Computed values

Calculations on a Ni-for-Zn substitution in ZnAlAsSe (R3m, #160) with r2SCAN with HSE06 band edges yield a N_unpaired (q = 0) of 2 and a N_unpaired (q = -1) of 1.